Computed values

amorphous In-Ta oxide (In:Ta = 5:1) | HSE (remark: a learned potential made the glass; not checked against measurements; this method's gaps are too narrow, to judge by measurements on In-Ga-Zn oxides; larger cells give narrower gaps) | calculated E_g (incl. band tails): 2.60 eV